Relaxed structures from a DFT study of Cd on Si's site at the 90° Shockley partial in Si (Fd-3m)

They can include metastable forms and reference structures, such as a clean host or a free molecule. Learned potentials proposed many of the starting structures, and made any amorphous part.

The defect in the dipole's cell (CdSi575, charge +2, net moment 1.8 μB), relaxed in r2SCAN:
576
Lattice="18.8602 -18.9094 0.0129 21.0645 18.9094 -0.0214 0 0 15.3992" pbc="T T T"
Si 19.64 -16.148 0.016
Si 21.83 -15.346 0.018
Si 15.066 -13 0.016
Si 21.737 -12.988 0.014
Si 17.288 -12.205 0.016
Si 23.923 -12.158 0.012
Si 10.548 -9.868 0.018
Si 17.259 -9.838 0.013
Si 23.9 -9.814 0.009
Si 19.485 -9.054 0.012
Si 19.517 -6.692 0.014
Si 26.133 -6.69 0.004
Si 8.264 -5.885 0.01
Si 15.069 -5.898 0.007
Si 21.744 -5.903 0.01
Si 28.347 -5.922 0.027
Si 28.4 -3.575 0.046
Si 15.168 -3.531 0.006
Si 21.851 -3.544 0.013
Si 3.687 -2.757 0.017
Si 17.441 -2.759 0.007
Si 24.085 -2.751 0.008
Si 17.737 -0.408 0.014
Si 1.087 0.398 0.023
Si 19.975 0.397 -0.002
Si 20.259 2.747 0.008
Si 26.989 2.721 -0.002
Si 34.01 2.696 0.016
Si 7.339 2.792 0.001
Si 13.743 2.895 0.016
Si 22.507 3.544 0.01
Si 36.221 3.543 0.005
Si 15.952 3.603 0.006
Si 29.355 5.83 0.026
Si 16.018 5.939 0.006
Si 22.619 5.904 0.006
Si 31.604 6.638 0.003
Si 18.229 6.708 0.002
Si 24.862 6.68 0.011
Si 24.896 9.047 0.004
Si 18.255 9.055 0.002
Si 13.851 9.825 0.014
Si 20.462 9.848 -0.003
Si 27.132 9.826 0.012
Si 13.835 12.163 0.047
Si 20.43 12.205 -0.007
Si 27.109 12.203 -0.001
Si 16.033 12.934 -0.015
Si 22.639 12.994 -0.007
Si 22.542 15.354 -0.011
Si 18.119 16.131 -0.015
Si 3.351 -0.398 0.077
Si 7.63 0.428 0.072
Si 29.304 3.431 0.063
Si 30.61 -2.828 0.152
Si 13.346 0.612 0.263
Si 31.177 -0.619 0.83
Si 11.132 0.617 1.256
Si 33.393 -0.616 1.721
Si 11.72 -3.426 1.807
Si 10.576 2.868 1.76
Si 16.324 -16.146 1.939
Si 18.527 -15.345 1.943
Si 18.42 -12.988 1.938
Si 25.022 -12.958 1.923
Si 13.894 -12.257 1.939
Si 20.628 -12.198 1.936
Si 13.891 -9.864 1.931
Si 20.595 -9.841 1.934
Si 27.187 -9.818 1.907
Si 16.13 -9.064 1.94
Si 29.406 -9.095 1.925
Si 9.432 -9.042 1.944
Si 22.804 -9.042 1.935
Si 29.404 -6.776 1.933
Si 16.165 -6.687 1.943
Si 22.833 -6.691 1.935
Si 9.437 -6.637 1.931
Si 18.411 -5.909 1.939
Si 25.048 -5.908 1.928
Si 11.688 -5.826 1.87
Si 25.135 -3.556 1.936
Si 4.839 -3.535 1.946
Si 18.515 -3.545 1.944
Si 33.772 -2.913 1.938
Si 20.765 -2.753 1.936
Si 14.056 -2.702 1.91
Si 21.016 -0.398 1.934
Si 27.58 -0.426 1.925
Si 23.271 0.4 1.904
Si 37.71 0.403 1.898
Si 23.605 2.747 1.933
Si 4.075 2.761 1.933
Si 16.966 2.752 1.935
Si 32.729 3.38 1.932
Si 19.191 3.544 1.934
Si 25.893 3.511 1.943
Si 6.228 3.608 1.905
Si 12.71 3.73 1.92
Si 32.718 5.797 1.923
Si 19.3 5.9 1.929
Si 25.98 5.883 1.935
Si 12.734 6.039 1.928
Si 14.95 6.736 1.928
Si 21.522 6.697 1.929
Si 8.342 6.768 1.862
Si 28.268 9.032 1.938
Si 14.959 9.065 1.936
Si 21.561 9.058 1.925
Si 17.161 9.842 1.925
Si 23.785 9.847 1.926
Si 17.13 12.185 1.923
Si 23.762 12.212 1.922
Si 19.321 12.986 1.919
Si 25.986 13.007 1.924
Si 19.223 15.338 1.912
Si 21.408 16.143 1.912
Si 21.083 18.502 1.914
Si 31.599 -6.015 2.007
Si 27.349 -2.783 1.964
Si 7.063 -2.707 1.955
Si 14.526 -0.373 2.01
Si 4.48 0.414 1.998
Si 16.743 0.398 1.962
Si 30.375 2.649 2.038
Si 28.245 6.633 1.964
Si 31.59 -3.689 2.075
Si 6.792 -0.341 2.106
Si 29.766 0.354 2.373
Si 11.233 -0.342 3.463
Si 34.319 0.349 3.69
Si 9.467 3.682 3.696
Si 26.088 -9.07 3.839
Si 12.776 -9.032 3.848
Si 12.793 -6.632 3.826
Si 10.661 -2.649 3.755
Si 24.281 -0.402 3.844
Si 36.607 -0.416 3.788
Si 1.101 0.404 3.841
Si 26.499 0.373 3.816
Si 33.995 2.708 3.827
Si 13.683 2.783 3.828
Si 36.217 3.536 3.834
Si 9.448 6.007 3.764
Si 11.642 6.771 3.85
Si 18.245 9.034 3.847
Si 24.911 9.069 3.85
Si 20.453 9.836 3.85
Si 20.424 12.193 3.844
Si 27.15 12.255 3.846
Si 22.63 12.985 3.844
Si 22.528 15.343 3.838
Si 18.127 16.143 3.836
Si 19.646 -16.145 3.868
Si 21.834 -15.343 3.869
Si 15.066 -13.007 3.858
Si 21.731 -12.991 3.862
Si 17.289 -12.212 3.861
Si 23.925 -12.195 3.857
Si 10.548 -9.87 3.863
Si 23.888 -9.851 3.856
Si 17.261 -9.846 3.86
Si 19.486 -9.06 3.859
Si 19.519 -6.699 3.859
Si 26.092 -6.742 3.851
Si 28.307 -6.04 3.851
Si 15.053 -5.871 3.865
Si 21.743 -5.905 3.858
Si 8.326 -5.804 3.864
Si 28.329 -3.733 3.864
Si 34.84 -3.626 3.881
Si 15.126 -3.494 3.872
Si 21.845 -3.549 3.858
Si 8.314 -3.389 3.855
Si 3.665 -2.766 3.862
Si 24.07 -2.757 3.855
Si 17.418 -2.745 3.87
Si 3.334 -0.406 3.867
Si 17.707 -0.393 3.929
Si 13.429 0.425 3.904
Si 19.969 0.399 3.886
Si 26.979 2.703 3.891
Si 20.264 2.75 3.861
Si 7.293 2.892 3.857
Si 15.901 3.549 3.855
Si 22.511 3.547 3.855
Si 29.354 5.829 3.917
Si 15.996 5.9 3.853
Si 22.625 5.911 3.853
Si 31.607 6.635 3.855
Si 18.211 6.683 3.852
Si 24.869 6.695 3.853
Si 11.641 9.09 3.855
Si 13.861 9.808 3.866
Si 27.151 9.863 3.855
Si 13.854 12.13 3.891
Si 16.035 12.944 3.859
Si 30.464 -2.872 4.003
Si 29.316 3.432 3.981
Si 7.701 0.602 4.123
Si 29.887 -0.629 4.541
Si 9.905 0.605 5.124
Si 27.683 -0.617 5.557
Si 10.444 2.85 5.628
Si 11.711 -3.435 5.741
Si 33.451 -0.434 5.688
Si 37.718 0.399 5.71
Si 8.355 6.747 5.713
Si 21.115 18.511 5.746
Si 16.303 -16.153 5.785
Si 18.511 -15.355 5.792
Si 18.411 -12.995 5.79
Si 25.02 -12.945 5.796
Si 13.941 -12.205 5.783
Si 20.621 -12.208 5.789
Si 20.585 -9.851 5.787
Si 13.915 -9.83 5.771
Si 27.193 -9.829 5.759
Si 22.793 -9.061 5.78
Si 29.4 -9.068 5.789
Si 9.431 -9.047 5.789
Si 16.15 -9.048 5.783
Si 16.18 -6.68 5.78
Si 22.814 -6.713 5.784
Si 29.401 -6.747 5.795
Si 9.436 -6.646 5.786
Si 31.611 -6.017 5.818
Si 18.423 -5.906 5.783
Si 25.024 -5.945 5.776
Si 11.683 -5.833 5.764
Si 25.084 -3.61 5.783
Si 4.823 -3.55 5.781
Si 18.53 -3.547 5.784
Si 27.293 -2.901 5.768
Si 20.778 -2.751 5.784
Si 33.716 -2.8 5.769
Si 7.033 -2.708 5.771
Si 14.018 -2.696 5.821
Si 21.049 -0.4 5.797
Si 4.315 0.406 5.822
Si 23.279 0.409 5.781
Si 16.951 2.749 5.788
Si 4.076 2.772 5.784
Si 23.593 2.757 5.787
Si 19.185 3.538 5.783
Si 25.866 3.535 5.789
Si 32.863 3.51 5.782
Si 6.235 3.629 5.801
Si 12.656 3.583 5.755
Si 12.702 5.929 5.762
Si 19.296 5.898 5.78
Si 25.969 5.901 5.784
Si 32.786 5.883 5.773
Si 14.919 6.683 5.777
Si 21.522 6.689 5.779
Si 28.224 6.672 5.807
Si 14.948 9.019 5.782
Si 21.559 9.051 5.775
Si 28.259 9.056 5.787
Si 17.154 9.807 5.772
Si 23.784 9.838 5.776
Si 17.137 12.149 5.767
Si 23.756 12.203 5.77
Si 19.32 12.984 5.767
Si 25.978 12.994 5.771
Si 19.234 15.342 5.76
Si 21.42 16.147 5.765
Si 31.593 -3.697 5.857
Si 6.524 -0.375 5.884
Si 16.582 0.406 5.855
Si 30.639 2.682 5.876
Si 14.261 -0.334 5.952
Si 31.272 0.374 6.095
Si 9.812 -0.374 7.31
Si 26.734 0.342 7.546
Si 10.411 -2.682 7.598
Si 24.428 -0.405 7.644
Si 34.523 0.366 7.596
Si 9.463 3.675 7.587
Si 9.439 5.998 7.641
Si 19.638 -16.148 7.72
Si 21.829 -15.348 7.72
Si 15.07 -12.996 7.714
Si 21.735 -12.989 7.715
Si 17.292 -12.202 7.717
Si 23.921 -12.161 7.712
Si 10.55 -9.863 7.716
Si 17.261 -9.836 7.714
Si 23.897 -9.819 7.709
Si 12.786 -9.053 7.698
Si 19.486 -9.052 7.712
Si 26.105 -9.039 7.684
Si 12.815 -6.667 7.676
Si 19.519 -6.69 7.714
Si 26.127 -6.699 7.699
Si 8.264 -5.885 7.711
Si 15.07 -5.896 7.707
Si 21.746 -5.901 7.71
Si 28.34 -5.937 7.713
Si 28.388 -3.595 7.72
Si 34.83 -3.638 7.664
Si 8.188 -3.51 7.7
Si 15.169 -3.529 7.708
Si 21.851 -3.541 7.713
Si 3.688 -2.757 7.721
Si 17.442 -2.757 7.71
Si 24.084 -2.75 7.703
Si 17.74 -0.406 7.721
Si 36.732 -0.413 7.658
Si 1.084 0.397 7.736
Si 19.98 0.397 7.709
Si 20.26 2.747 7.712
Si 27.02 2.7 7.671
Si 34.02 2.703 7.706
Si 7.338 2.79 7.702
Si 13.742 2.895 7.717
Si 29.331 3.441 7.726
Si 22.508 3.544 7.714
Si 36.228 3.548 7.702
Si 15.951 3.604 7.709
Si 29.361 5.838 7.713
Si 16.017 5.94 7.708
Si 22.619 5.904 7.709
Si 31.61 6.645 7.695
Si 11.644 6.742 7.682
Si 18.228 6.708 7.705
Si 24.862 6.68 7.712
Si 24.896 9.048 7.706
Si 11.643 9.067 7.688
Si 18.254 9.054 7.704
Si 13.86 9.797 7.705
Si 20.461 9.848 7.699
Si 27.131 9.829 7.715
Si 13.851 12.122 7.714
Si 20.43 12.205 7.695
Si 27.108 12.205 7.702
Si 16.036 12.934 7.676
Si 22.639 12.996 7.696
Si 22.543 15.356 7.694
Si 18.124 16.133 7.677
Si 30.605 -2.88 7.804
Si 3.349 -0.398 7.785
Si 7.628 0.427 7.772
Si 13.345 0.613 7.966
Si 31.167 -0.632 8.231
Si 11.131 0.617 8.957
Si 33.33 -0.615 9.342
Si 11.72 -3.426 9.508
Si 10.575 2.869 9.461
Si 16.317 -16.148 9.643
Si 18.522 -15.346 9.645
Si 18.418 -12.988 9.64
Si 25.022 -12.956 9.623
Si 13.896 -12.256 9.637
Si 20.628 -12.198 9.638
Si 13.892 -9.863 9.63
Si 20.596 -9.84 9.635
Si 27.186 -9.816 9.606
Si 16.132 -9.063 9.64
Si 29.403 -9.089 9.626
Si 9.433 -9.044 9.643
Si 22.805 -9.04 9.634
Si 29.4 -6.761 9.631
Si 16.167 -6.686 9.643
Si 22.836 -6.688 9.634
Si 9.438 -6.639 9.631
Si 18.414 -5.907 9.64
Si 25.051 -5.904 9.623
Si 11.689 -5.826 9.571
Si 25.144 -3.551 9.629
Si 4.839 -3.535 9.65
Si 18.521 -3.542 9.646
Si 33.778 -2.898 9.603
Si 20.774 -2.751 9.638
Si 27.358 -2.773 9.636
Si 14.056 -2.702 9.611
Si 21.056 -0.4 9.63
Si 27.605 -0.418 9.57
Si 23.333 0.39 9.587
Si 37.694 0.399 9.62
Si 23.623 2.741 9.627
Si 4.075 2.762 9.635
Si 16.966 2.755 9.638
Si 32.735 3.386 9.618
Si 19.191 3.544 9.636
Si 25.916 3.492 9.623
Si 6.228 3.61 9.605
Si 12.71 3.73 9.621
Si 32.72 5.803 9.617
Si 19.3 5.9 9.631
Si 25.99 5.869 9.626
Si 12.734 6.039 9.63
Si 14.951 6.736 9.634
Si 21.523 6.697 9.63
Si 8.342 6.769 9.562
Si 28.27 9.026 9.637
Si 14.959 9.065 9.64
Si 21.561 9.058 9.627
Si 17.159 9.845 9.626
Si 23.785 9.846 9.627
Si 17.125 12.189 9.62
Si 23.762 12.212 9.624
Si 19.318 12.988 9.619
Si 25.985 13.007 9.627
Si 19.217 15.34 9.61
Si 21.403 16.145 9.615
Si 21.073 18.503 9.63
Si 31.619 -6.078 9.669
Si 31.632 -3.763 9.688
Si 7.063 -2.707 9.657
Si 14.526 -0.373 9.712
Si 4.481 0.414 9.702
Si 16.743 0.4 9.665
Si 30.395 2.65 9.696
Si 28.252 6.625 9.657
Si 6.793 -0.34 9.808
Si 29.811 0.338 9.779
Si 11.233 -0.342 11.163
Si 34.203 0.323 11.383
Si 9.469 3.685 11.396
Si 26.101 -9.051 11.538
Si 12.776 -9.035 11.547
Si 26.107 -6.714 11.55
Si 12.793 -6.634 11.526
Si 10.661 -2.65 11.455
Si 24.338 -0.405 11.546
Si 36.538 -0.421 11.49
Si 1.101 0.406 11.547
Si 26.583 0.369 11.526
Si 33.968 2.696 11.526
Si 13.684 2.784 11.528
Si 22.522 3.541 11.548
Si 36.2 3.524 11.536
Si 22.631 5.905 11.55
Si 9.449 6.011 11.465
Si 24.876 6.685 11.546
Si 18.243 9.037 11.548
Si 24.914 9.061 11.546
Si 20.42 12.194 11.545
Si 27.152 12.25 11.547
Si 22.628 12.985 11.545
Si 22.524 15.343 11.539
Si 18.113 16.146 11.533
Si 19.646 -16.143 11.569
Si 21.835 -15.339 11.57
Si 15.056 -13.017 11.558
Si 21.735 -12.985 11.563
Si 17.282 -12.217 11.562
Si 23.93 -12.185 11.558
Si 10.549 -9.874 11.564
Si 17.259 -9.85 11.56
Si 23.897 -9.837 11.556
Si 19.485 -9.061 11.559
Si 19.522 -6.699 11.559
Si 28.325 -5.989 11.553
Si 15.054 -5.872 11.565
Si 21.748 -5.903 11.558
Si 8.326 -5.806 11.564
Si 28.364 -3.65 11.561
Si 34.823 -3.614 11.568
Si 15.127 -3.494 11.572
Si 21.859 -3.547 11.559
Si 8.314 -3.39 11.555
Si 30.578 -3.014 11.604
Si 3.662 -2.766 11.564
Si 24.091 -2.755 11.556
Si 17.42 -2.745 11.569
Si 3.334 -0.405 11.57
Si 17.719 -0.394 11.625
Si 13.428 0.425 11.603
Si 19.989 0.396 11.577
Si 20.272 2.748 11.558
Si 26.993 2.705 11.584
Si 7.294 2.895 11.557
Si 15.901 3.552 11.557
Si 29.362 5.809 11.609
Si 15.995 5.904 11.558
Si 31.608 6.629 11.552
Si 18.21 6.686 11.552
Si 11.642 6.776 11.55
Si 11.639 9.1 11.556
Si 13.86 9.815 11.572
Si 20.451 9.837 11.55
Si 27.154 9.857 11.554
Si 13.848 12.143 11.595
Si 16.03 12.953 11.555
Si 29.328 3.401 11.658
Si 7.704 0.605 11.822
Cd 29.973 -0.543 12.158
Si 9.907 0.607 12.824
Si 10.445 2.852 13.328
Si 11.711 -3.437 13.44
Si 27.615 -0.536 13.426
Si 33.336 -0.461 13.416
Si 37.687 0.392 13.4
Si 8.357 6.755 13.414
Si 21.097 18.51 13.441
Si 16.293 -16.157 13.485
Si 18.505 -15.358 13.491
Si 18.409 -12.997 13.49
Si 25.022 -12.939 13.496
Si 13.931 -12.22 13.485
Si 20.62 -12.207 13.488
Si 13.908 -9.84 13.471
Si 20.587 -9.849 13.487
Si 27.195 -9.819 13.46
Si 9.431 -9.052 13.489
Si 16.145 -9.055 13.482
Si 22.797 -9.054 13.481
Si 29.401 -9.053 13.487
Si 16.177 -6.685 13.479
Si 22.822 -6.706 13.485
Si 29.398 -6.721 13.498
Si 9.436 -6.649 13.486
Si 31.606 -5.997 13.529
Si 18.423 -5.909 13.482
Si 25.035 -5.929 13.48
Si 11.682 -5.835 13.464
Si 4.823 -3.551 13.479
Si 25.114 -3.591 13.487
Si 18.532 -3.549 13.482
Si 20.783 -2.752 13.482
Si 27.328 -2.84 13.496
Si 33.73 -2.805 13.485
Si 7.033 -2.708 13.47
Si 14.017 -2.697 13.519
Si 21.063 -0.401 13.491
Si 4.321 0.409 13.52
Si 16.584 0.405 13.548
Si 23.302 0.405 13.476
Si 16.954 2.748 13.485
Si 4.079 2.775 13.482
Si 23.598 2.755 13.484
Si 19.188 3.537 13.478
Si 25.869 3.532 13.485
Si 32.846 3.484 13.49
Si 6.238 3.633 13.5
Si 12.657 3.586 13.453
Si 12.703 5.932 13.461
Si 19.298 5.897 13.477
Si 25.971 5.896 13.482
Si 32.768 5.868 13.477
Si 14.917 6.694 13.481
Si 21.525 6.688 13.474
Si 28.23 6.655 13.505
Si 14.942 9.035 13.493
Si 21.561 9.049 13.473
Si 28.262 9.043 13.485
Si 17.151 9.813 13.472
Si 23.786 9.834 13.472
Si 17.129 12.155 13.467
Si 23.757 12.2 13.467
Si 19.314 12.985 13.467
Si 25.979 12.992 13.469
Si 19.22 15.343 13.459
Si 21.409 16.147 13.463
Si 31.595 -3.653 13.586
Si 6.528 -0.374 13.582
Si 14.263 -0.335 13.648
Si 30.598 2.67 13.601
Si 31.216 0.405 14.132
Si 9.813 -0.374 15.009
Si 10.412 -2.682 15.297
Si 36.708 -0.419 15.35
Si 26.656 0.377 15.349
Si 34.482 0.357 15.297
Si 9.465 3.677 15.286
Si 9.44 6.002 15.34
Si 12.783 -9.056 15.398
Si 26.109 -9.031 15.386
Si 12.814 -6.669 15.375
Si 34.824 -3.641 15.389
Si 8.189 -3.511 15.398
Si 24.379 -0.402 15.387
Si 11.645 6.745 15.379
Si 11.643 9.071 15.386
